When monoclinic TlAg$_{2}$Zn$_{2}$As$_{3}$O$_{12}$ (#15) is calculated with r²SCAN, the bulk modulus is 112 GPa.